DFT results

According to DFT (r2SCAN), Y4P3Te (P63/mmc) has an unscreened Drude plasma frequency ħω_p of 2.76 eV, a lowest principal unscreened plasma frequency of 0.49 eV, a lowest plasmon energy ħω_pl of 16.31 eV, an onset of interband transitions of 0.53 eV, a solar-weighted absorptance of an optically thick sample of 63 % and a luminous transmittance T_lum for a 10 nm thin film of 50 %.
According to hybrid DFT (HSE06), CaLa2O2 (I4/mmm) has a calculated band gap of 0.0 eV.
According to DFT (r2SCAN), CaGa2Al2 (P4/nmm) has a Ca 3d projected DOS at the Fermi level (states/eV per Ca atom) of 0.16, a Ga 4s projected DOS at the Fermi level (states/eV per Ga atom) of 0.047, a Ga 4p projected DOS at the Fermi level (states/eV per Ga atom) of 0.17 and an Al 3p projected DOS at the Fermi level (states/eV per Al atom) of 0.12.
At the DFT (r2SCAN) level, Pt9Fe2Mg (P4/mmm) shows a size of the spin moment per iron atom with spin-orbit interaction included of 3.57 μB.